Formula, Case, Functional, Remark, Quadrupole coupling C_Q of ¹⁷O [MHz], Field-gradient asymmetry η
amorphous InGaZnO4 of low density (5.53 g/cm³), "O atom (bonded to 2 In and 1 Zn; 3.77 Å from the defect) at an O vacancy (charge +2; the missing O was bonded to 3 In and 1 Ga; nearest metals Ga at 2.1 Å, In at 2.4 Å, In at 2.4 Å, In at 2.6 Å and In at 3.1 Å)", r2SCAN meta-GGA, such values missed their lab check; a learned potential made the glass, 4.49, 0.69